With DFT-r2SCAN, we obtain for monoclinic TaV5C3 (space group C2/m) a ΔHf of -0.48 eV per atom. Calculations on orthorhombic ScAlNb2Te6 (space group Imm2) with r²SCAN+rVV10 yield a ΔHf of -0.74 eV per atom.